DFT results

Within r2SCAN+rVV10, orthorhombic BaErCuSe3 (Cmcm, orthorhombic) (at 300 K) is found to have a frequency below which heat is carried in 100 nm grains (50%) of 49 cm-1 and a frequency below which heat is carried in 100 nm grains (90%) of 112 cm-1. tetragonal Ba2CuWO6 (I4/mmm, tetragonal) was studied in r2SCAN and HSE06, where its static permittivity equals 23.